Calculated properties

According to DFT-r2SCAN, Cu₄Be₃Zn (space group P4/mmm) has a cell volume per atom of 10.3 Å³ per atom.
At the DFT-r2SCAN level, BeAl₃₁As₃₂ (space group P4̄3m) shows a cell volume per atom of 22.7 Å³ per atom.